[DFT-PBE] Mn3ZnN (space group Pm-3m): E_form = -0.2 eV per atom
[RPBE against the same mixture] sodium calcium orthosilicate (space group P213), compare: mixture: RPBE energy relative to the mixture of competing phases = 66 meV/atom